Simulation summary

Within WC, CaPb<sub>2</sub>SnTe<sub>4</sub> (P2/m) (uniaxial strain ε = +1.2% along [001]) is found to have an E<sub>strained</sub> − E<sub>unstrained</sub> of 0.644 meV per atom and a σ (uniaxial, tension positive) of 0.538 GPa.
LiCa<sub>2</sub>AlO<sub>4</sub> (I-42m) was studied in AM05, where its electron effective mass equals 0.46 m_0.
Within r2SCAN+D3(BJ), SnH<sub>4</sub> (C2/c) (remark: without LO-TO splitting) is found to have an ω<sub>max</sub>(Γ) of 1949 1/cm.
MgVGe (P4/nmm) (at a pressure of 4 GPa) was studied in DFT-LDA, where its mean density of states in a window of roughly ±0.2 eV centred on E<sub>F</sub> equals 0.489 states/eV per atom.
Within HISS, SrMg<sub>2</sub>Zn<sub>2</sub> (I4/mmm) is found to have a calculated band gap E<sub>g</sub> of 0.00 eV.
Hg<sub>2</sub>ZnCd<sub>3</sub>Se<sub>6</sub> (P1) was studied in r2SCAN meta-GGA, where its electron effective mass equals 0.05 m_0.
WTiSi<sub>3</sub>C<sub>5</sub> (P3m1) (uniaxial strain ε = -0.8% along [11-20]) was studied in HSE06 hybrid DFT, where its V/N equals 11.3 A^3/atom.
Within HSE06 hybrid DFT, CaCu<sub>2</sub>In (P4/mmm) is found to have a V/N of 19.9 A^3/atom.
Within r2SCAN meta-GGA, Sr3MgGe2 (Pn-3m) is found to have a calculated band gap E<sub>g</sub> of 0.00 eV.
YAg<sub>2</sub>GaS<sub>4</sub> (I-4) (at the lattice parameters of ScAg<sub>2</sub>GaS<sub>4</sub>) was studied in HSE06 hybrid DFT, where its wavenumber of the lowest-lying optical phonon at the Brillouin zone centre (negative if imaginary) equals 20.08 1/cm.
Hf<sub>4</sub>InB<sub>2</sub>P (P-6m2) (at the lattice parameters of Nb<sub>4</sub>InB<sub>2</sub>P) was studied in HSE06 hybrid DFT, where its calculated band gap E<sub>g</sub> equals 0.00 eV.
ScAs3Se6 (R3m) was studied in rVV10, where its wavenumber of the lowest-lying optical phonon at the Brillouin zone centre (negative if imaginary) equals 11.00 1/cm.
Cs<sub>3</sub>Ag<sub>2</sub>Cl<sub>2</sub>Br<sub>3</sub> (I4/mmm) (uniaxial strain ε = +2% along [110]) was studied in DD-r2SCANH+SOC, where its calculated E<sub>g</sub> (direct) equals 5.649 eV.
InGaB<sub>3</sub>As<sub>5</sub> (Cm) was studied in r2SCAN+D3(BJ)-ATM, where its hole effective mass (harmonic mean over directions) equals 0.261 m_0 and its energy of mixing ΔE<sub>mix</sub> (reference states: InGa<sub>4</sub>As<sub>5</sub> and InB<sub>4</sub>As<sub>5</sub>, both in space group Imm2) equals 65.14 meV per atom.
Ti<sub>3</sub>Mo<sub>2</sub>Ni (P4/mmm) (at the lattice parameters of Ti<sub>3</sub>Mo<sub>2</sub>Al) was studied in DFT (PBEsol), where its electrical resistivity at 300 K equals 39.1 μΩ cm.
BaSrNi<sub>2</sub>O<sub>6</sub> (Fm-3m) was studied in HSE06 hybrid DFT (remark: doubtful), where its V/N equals 11.7 A^3/atom.
Within DFT-LDA, AgSn<sub>2</sub>Te<sub>3</sub> (Immm) (uniaxial strain ε = +3% along [010]) is found to have a wavenumber of the lowest-lying optical phonon at the Brillouin zone centre (negative if imaginary) of -35.65 1/cm.
Li7O2I3 (I4/mmm) was studied in r2SCAN meta-GGA, where its electron effective mass equals 0.80 m_0.
FeAl<sub>2</sub>Si (P6<sub>3</sub>/mmc) was studied in DFT-LDA (remark: doubtful: it includes the strain energy of another functional's geometry), where its formation energy from the elements equals -0.44 eV/atom.
Within SCAN, NbNi<sub>2</sub>Al (P6<sub>3</sub>/mmc) is found to have a mean density of states in a window of roughly ±0.2 eV centred on E<sub>F</sub> of 0.555 states/eV per atom.
Within r2SCAN meta-GGA, CsRb2KS2 (P-4m2) (+2.4% uniaxial strain along [100]) is found to have a wavenumber of the lowest-lying optical phonon at the Brillouin zone centre (negative if imaginary) of 46.20 1/cm, a ⟨ε<sub>∞</sub>⟩ of 3.050 and a n<sub>∞</sub> (orientational average) of 1.746.
AgCd<sub>2</sub>TlSe<sub>4</sub> (I-42m) was studied in sX-LDA, where its V/N equals 28.1 A^3/atom.
Within PBEsol+D3(BJ), KAg2PTe4 (I-42m) (remark: doubtful: it relaxed to a cell whose proportions differ from the given one's by over 8%) is found to have a V/N of 28.3 A^3/atom.
Within DFT (PBEsol), Mo<sub>5</sub>Al (Cmmm) is found to have a mean density of states in a window of roughly ±0.2 eV centred on E<sub>F</sub> of 0.940 states/eV per atom, a shear modulus (VRH average) of 84.68 GPa, an E<sub>Hill</sub> of 227.7 GPa, a ν<sub>H</sub> of 0.344, a longitudinal sound speed in the polycrystalline material of 6.210 km/s and a speed of sound (shear waves, polycrystal) of 3.025 km/s.